Simulation summary

ωB97X-D3(BJ) predicts that gaseous PH(NMe2)⁺ (singlet, cation of: (dimethylamido)hydridophosphorus) has a zero-point energy of 2.548 eV.

ωB97X-D3(BJ) predicts that gaseous GeCl3(O2CH) (name: trichloro(formato)germane) has a zero-point energy of 0.784 eV, a lowest harmonic wavenumber of 85 cm-1 and a highest harmonic wavenumber of 3090 cm-1.

ωB97X-D3(BJ) predicts that gaseous ZrI (name: zirconium monoiodide) (remark: a ground state's spin is unsure) has a zero-point energy of 0.014 eV and a harmonic wavenumber of 233 cm-1.

ωB97X-D3(BJ) predicts that gaseous ZnMe(SiMe3) (name: methyl(trimethylsilyl)zinc) has a zero-point energy of 4.005 eV.

ωB97X-D3(BJ) predicts that gaseous Ca(OH)2⁻ (doublet, anion of: dihydroxocalcium) has a zero-point energy of 0.637 eV, a lowest harmonic wavenumber of 120 cm-1 and a highest harmonic wavenumber of 4006 cm-1.

ωB97X-D3(BJ) gives gaseous Mo(EtCp)(CO)⁺ (triplet, cation of: carbonyl(ethylcyclopentadienyl)molybdenum) a zero-point energy of 4.102 eV.

ωB97X-D3(BJ) predicts that gaseous VS2⁻ (triplet, anion of: vanadium disulfide) has a zero-point energy of 0.072 eV.

ωB97X-D3(BJ) gives gaseous BH2(OH2) (name: aquadihydridoboron) (remark: the neutral has a lower form) a zero-point energy of 1.213 eV, a lowest harmonic wavenumber of 209 cm-1 and a highest harmonic wavenumber of 3887 cm-1.

ωB97X-D3(BJ) predicts that gaseous CF3CHO⁻ (doublet, anion of: trifluoroacetaldehyde) has a zero-point energy of 0.814 eV, a lowest harmonic wavenumber of 80 cm-1 and a highest harmonic wavenumber of 2999 cm-1.

ωB97X-D3(BJ) gives gaseous MoMe(CO)3 (name: tricarbonyl(methyl)molybdenum) a zero-point energy of 1.585 eV.

ωB97X-D3(BJ) gives gaseous CoF2⁺ (quintet, cation of: cobalt difluoride) a zero-point energy of 0.110 eV.

ωB97X-D3(BJ) predicts that gaseous HfEt(NMe2)⁻ (doublet, anion of: (dimethylamido)(ethyl)hafnium) (remark: more diffuse functions might bind the anion more) has a zero-point energy of 3.878 eV.